Computed values

Crystal & Space group & Case & lab value & Theory & Remark & Result \\
\hline
AlZn$_{3}$Zr$_{4}$ & P4/mmm & neutral interstitial B (B$_\text{i}$), 32-atom cell & - & HISS & - & DOS near E$_{F}$ (about ±0.4 eV) 0.445 states/eV per atom \\
Fe3Si & Fm-3m & Pd substituting for Fe (next to 8 Fe), 16.7% Pd & - & r²SCAN & - & DOS near E$_{F}$ (about ±0.4 eV) 0.605 states/eV per atom; electron spin polarization in an energy window around E$_{F}$ -44.39 %; M$_{tot}$ per cell 13.23 μ_B; largest single-site spin moment (m$_{max}$) 2.798 μ_B \\
Au2Ag7 & P-31m & Ni substituting for Au, 25% Ni & - & PBEsol & - & DOS near E$_{F}$ (about ±0.4 eV) 0.365 states/eV per atom \\
CaMg14Hf & P-6m2 & Sn substituting for Mg (next to 2 Ca and 10 Mg), 1 in 28 & - & r²SCAN & - & DOS near E$_{F}$ (about ±0.4 eV) 0.491 states/eV per atom \\
SrMnO3 & Pm-3m & - & ordered moment 2.6 μB (cubic perovskite, for Mn) & PBEsol & - & DOS near E$_{F}$ (about ±0.4 eV) 0.452 states/eV per atom; electron spin polarization in an energy window around E$_{F}$ 84.69 %; largest single-site spin moment (m$_{max}$) 2.438 μ_B \\
In$_{4}$Mg$_{6}$Ca & P$\bar{6}$m2 & - & - & PBEsol & - & DOS near E$_{F}$ (about ±0.4 eV) 0.374 states/eV per atom \\
Y$_{8}$Si$_{5}$As & I$\bar{4}$ & neutral vacancy on the Si sublattice (VSi) (site 2 of 2), 28-atom cell & - & r2SCAN+SOC & - & DOS near E$_{F}$ (about ±0.4 eV) 0.694 states/eV per atom \\
TiMg$_{7}$H$_{16}$ & Fm$\bar{3}$m & neutral vacancy on the Mg sublattice (VMg) (site 2 of 2), 24-atom cell & - & PBEsol & - & DOS near E$_{F}$ (about ±0.4 eV) 0.185 states/eV per atom; M$_{tot}$ per cell 0.887 μ_B; largest single-site spin moment (m$_{max}$) 0.425 μ_B \\
Cu$_{5}$Mg & P6/mmm & Mn replacing Mg (MnMg), 1 in 6 & - & HSE06 & - & DOS near E$_{F}$ (about ±0.4 eV) 0.267 states/eV per atom; electron spin polarization in an energy window around E$_{F}$ -0.66 %; M$_{tot}$ per cell 4.609 μ_B; largest single-site spin moment (m$_{max}$) 4.667 μ_B \\
AgPdSc$_{2}$ & Fm$\bar{3}$m & - & - & MS-B86bl & - & DOS near E$_{F}$ (about ±0.4 eV) 0.707 states/eV per atom \\
Nb$_{5}$Se$_{4}$ & I4/m & Li replacing Nb (LiNb) (7-fold site), 1 in 15 & - & r2SCAN+D3(BJ)-ATM & - & DOS near E$_{F}$ (about ±0.4 eV) 0.431 states/eV per atom \\
Al$_{12}$W & Im$\bar{3}$ & Be replacing Al (BeAl), 8.33% Be & - & LAK & - & DOS near E$_{F}$ (about ±0.4 eV) 0.391 states/eV per atom \\
HfTi3C2N2 & R-3m & - & - & r2SCAN+SOC & - & DOS near E$_{F}$ (about ±0.4 eV) 0.316 states/eV per atom \\
ScZrS & P4/nmm & neutral Sc-on-Zr antisite, 24-atom cell & - & LDA & - & DOS near E$_{F}$ (about ±0.4 eV) 0.812 states/eV per atom \\
Pb$_{2}$Ti$_{6}$O & P$\bar{3}$m1 & Bi replacing Pb (BiPb), 1 in 6 & - & r²SCAN & - & DOS near E$_{F}$ (about ±0.4 eV) 0.938 states/eV per atom \\
AlGaPdRu & Pmmm & neutral Ru-on-Al antisite (RuAl), 32-atom cell & - & PBEsol & - & DOS near E$_{F}$ (about ±0.4 eV) 0.441 states/eV per atom \\
Cu$_{3}$CdMgSi & P6$_{3}$mc & - & - & PBEsol & doubtful & DOS near E$_{F}$ (about ±0.4 eV) 0.226 states/eV per atom \\
RuNiLaGe$_{2}$ & I$\bar{4}$m2 & - & - & HSE06 & - & DOS near E$_{F}$ (about ±0.4 eV) 0.347 states/eV per atom \\
Sr2In3 & C2/m & Pb substituting for In (site 1 of 3), 1 in 18 & - & MS-PBEl & - & DOS near E$_{F}$ (about ±0.4 eV) 0.681 states/eV per atom \\
TaZrHfS$_{6}$ & P312 & neutral Zr self-interstitial (Zr$_\text{i}$), 27-atom cell & - & HSE03 & - & DOS near E$_{F}$ (about ±0.4 eV) 0.342 states/eV per atom \\
BiHfSr$_{2}$O$_{6}$ & C2/m & - & - & optPBE-vdW & doubtful: the average over energy may be far from the value at the Fermi level itself, and can even change the other way & DOS near E$_{F}$ (about ±0.4 eV) 0.210 states/eV per atom \\
Ti$_{2}$MgC & R3m & P replacing C (PC), 1 in 7 & - & BEEF-vdW & - & DOS near E$_{F}$ (about ±0.4 eV) 0.764 states/eV per atom \\
Ga$_{2}$InY$_{5}$ & I4/mcm & neutral interstitial O (O$_\text{i}$), 32-atom cell & - & r²SCAN & - & DOS near E$_{F}$ (about ±0.4 eV) 0.730 states/eV per atom \\
CoRh$_{2}$Mo & Amm2 & - & - & PBEsol & - & DOS near E$_{F}$ (about ±0.4 eV) 0.818 states/eV per atom; electron spin polarization in an energy window around E$_{F}$ -0.52 %; largest single-site spin moment (m$_{max}$) 0.689 μ_B \\